Computed values

amorphous InGaZnO4 of low density (5.53 g/cm³), O atom (bonded to 2 In and 1 Zn; 3.43 Å from the defect) at an O vacancy holding one H (charge +1; as H on metal; the missing O was bonded to 3 In and 1 Ga; nearest metals Ga at 1.9 Å, In at 2.3 Å, In at 2.4 Å, In at 2.5 Å and In at 3.0 Å); HSE06 on r²SCAN geometries (remark: such values missed their lab check; a learned potential made the glass); nuclear quadrupole coupling constant C_Q of ¹⁷O: 4.68 MHz